Computed values

Crystal & System & Method & Remark & Stable charge with the Fermi level at the VBM of amorphous InGaZn4O7 [e] & Stable charge with the Fermi level at the CBM of amorphous InGaZn4O7 [e] \\
\hline
V_O with 2 added H near the a-Al₂O₃/a-InGaZn₄O₇ interface & 1.9 Å from interface 1 on the amorphous Al₂O₃ side & TASK & one site in one model; shallow levels aren't counted; the passivant doesn't stay bonded at the defect; its depth differs with its charge & 4 & 2 \\